## Ti2GaN(0001)/4H SiC(10-10)
r²SCAN+rVV10 with HSE06 band edges results
remark: this method failed a lab check: a barrier's change between two metals on one substrate
electron barrier: 1.39 eV
hole barrier: 1.75 eV

## Al(100)/CaHBr(001)
r²SCAN+rVV10 with HSE06 band edges results
remark: this method failed a lab check: a barrier's change between two metals on one substrate
electron barrier: 1.97 eV
hole barrier: 3.18 eV

## P6/mmm YSi2(10-11) on P42/mnm SnO2(100)
r²SCAN+rVV10 with HSE06 band edges results
remark: this method failed a lab check: a barrier's change between two metals on one substrate
electron barrier: -0.422 eV
hole barrier: 3.28 eV

## Sr(10-11)/Y6WO12(11-20)
r²SCAN+rVV10 with HSE06 band edges results
remark: this method failed a lab check: a barrier's change between two metals on one substrate
electron barrier: 0.266 eV
hole barrier: 4.15 eV

## LaRh2(110)/AlNbO4(110)
r²SCAN+rVV10 with HSE06 band edges results
remark: this method failed a lab check: a barrier's change between two metals on one substrate
electron barrier: 1.03 eV
hole barrier: 4.09 eV

## V8N(100)/KNdTe2(10-11)
r²SCAN+rVV10 with HSE06 band edges results
remark: this method failed a lab check: a barrier's change between two metals on one substrate; 4f levels left out
electron barrier: 0.216 eV
hole barrier: 1.37 eV

## Ru(0001) on YF3(111) (β-YF3 structure)
r²SCAN+rVV10 with HSE06 band edges results
electron barrier: 4.14 eV

## Lu3Si5 contact to BP(001)
r²SCAN with HSE06 band edges results
remark: this method failed a lab check: a barrier's change between two contacts on one III–V crystal; this method failed a lab check: a barrier's change between two nitrides or other such compounds on Si or Ge
electron barrier: 1.20 eV
hole barrier: 0.749 eV

## LiPb(10-11)/Ta3I7(001)
r²SCAN+rVV10 with HSE06 band edges results
remark: this method failed a lab check: a barrier's change between two metals on one substrate
electron barrier: 0.381 eV
hole barrier: 0.861 eV

## ZrN(100)/NaF(100)
r²SCAN+rVV10 with HSE06 band edges results
remark: this method failed a lab check: a barrier's change between two metals on one substrate
electron barrier: 0.543 eV
hole barrier: 8.29 eV

## ScSi contact to Ge(001)
r²SCAN with HSE06 band edges results
electron barrier: 0.379 eV
hole barrier: 0.273 eV

## SnO2-terminated BaSnO3(001)/Cu3Au(111) interface
r²SCAN+rVV10 with HSE06 band edges results
electron barrier: 0.221 eV

## Ni3Sn4(001)/GaSb(100)
r²SCAN+rVV10 with HSE06 band edges results
remark: this method failed a lab check: a barrier's change between two metals on one substrate
electron barrier: 0.591 eV
hole barrier: 0.0236 eV

## ZrSi2 contact to Si(110), with segregated Er
r²SCAN with HSE06 band edges results
remark: this method failed a lab check: a barrier's change on adding atoms; 4f levels left out
electron barrier: 0.505 eV
hole barrier: 0.614 eV

## Os(10-10) contact to 1L-WSSe (S side down)
r²SCAN+rVV10 with HSE06 band edges results
remark: this method failed a lab check: a barrier's change between two contacts, against spectra
electron barrier: 0.744 eV
hole barrier: 1.19 eV

## Cu(111)/BeSe(111)A, lattice match 3
r²SCAN+rVV10 with HSE06 band edges results
remark: this method failed a lab check: a barrier's change between two metals on one substrate
electron barrier: 1.60 eV
hole barrier: 1.73 eV

## ScPt3(100)/KF(100)
r²SCAN+rVV10 with HSE06 band edges results
remark: this method failed a lab check: a barrier's change between two metals on one substrate
electron barrier: 2.00 eV
hole barrier: 6.40 eV

## Hf contact to Si(110)
r²SCAN with HSE06 band edges results
electron barrier: 0.316 eV
hole barrier: 0.803 eV
experiment: Hf on Si: Schottky barrier for electrons = 0.58 eV (300 K, n-type, highest reported value), Schottky barrier for holes = 0.9 eV (p-type)

## AuZn(110)/InGaP2(112) [zincblende (110)]
r²SCAN+rVV10 with HSE06 band edges results
remark: this method failed a lab check: a barrier's change between two metals on one substrate
electron barrier: 0.917 eV
hole barrier: 0.863 eV

## R3m NiS(10-11) on I4/mmm PbF4(001)
r²SCAN+rVV10 with HSE06 band edges results
remark: this method failed a lab check: a barrier's change between two metals on one substrate
electron barrier: 0.0831 eV
hole barrier: 3.67 eV

## Cu(111) on Sr-ended SrSnO3(010) (orthorhombic perovskite structure)
r²SCAN+rVV10 with HSE06 band edges results
electron barrier: 0.613 eV

## PrB6(111)/AcOBr(001)
r²SCAN+rVV10 with HSE06 band edges results
remark: this method failed a lab check: a barrier's change between two metals on one substrate; 4f levels left out
electron barrier: 1.28 eV
hole barrier: 3.90 eV

## Ag(110)/ZnGeAs2(110)
r²SCAN+rVV10 with HSE06 band edges results
remark: this method failed a lab check: a barrier's change between two metals on one substrate
electron barrier: 0.746 eV
hole barrier: 0.276 eV

## WSi2(110) contact to 1L-GeSe
r²SCAN+rVV10 with HSE06 band edges results
remark: this method failed a lab check: a barrier's change between two contacts, against spectra
electron barrier: 0.725 eV
hole barrier: 1.14 eV

## SrSnO3(001)/Au(001) interface
r²SCAN+rVV10 with HSE06 band edges results
electron barrier: 0.867 eV

## Pd(111)/MgMoO4(110)
r²SCAN+rVV10 with HSE06 band edges results
remark: this method failed a lab check: a barrier's change between two metals on one substrate
electron barrier: 1.61 eV
hole barrier: 3.51 eV

## P63/mmc Mg(0001) on C2/c CaAl4O7(11-1)
r²SCAN+rVV10 with HSE06 band edges results
remark: this method failed a lab check: a barrier's change between two metals on one substrate
electron barrier: 1.26 eV
hole barrier: 4.62 eV

## ScSi(010)/CaO(100)
r²SCAN+rVV10 with HSE06 band edges results
remark: this method failed a lab check: a barrier's change between two metals on one substrate
electron barrier: 0.720 eV
hole barrier: 4.59 eV

## amorphous B0.8Ba0.2O1.02N0.25 on 4H-SiC
r²SCAN with hybrid band edges results
remark: a learned potential made the glass; this method failed a lab check: barrier for electrons
electron barrier: 2.51 eV

## Fm-3m CoSi2(111) on P63/mmc InGaO3(0001)
r²SCAN+rVV10 with HSE06 band edges results
remark: this method failed a lab check: a barrier's change between two metals on one substrate
electron barrier: -0.439 eV
hole barrier: 3.74 eV

## TiW(100) [bcc (100)]/PtO2(110)
r²SCAN+rVV10 with HSE06 band edges results
remark: this method failed a lab check: a barrier's change between two metals on one substrate
electron barrier: 1.12 eV
hole barrier: 0.992 eV

## TaB(001)/SrTe(100), lattice match 2
r²SCAN+rVV10 with HSE06 band edges results
remark: this method failed a lab check: a barrier's change between two metals on one substrate
electron barrier: 0.313 eV
hole barrier: 1.88 eV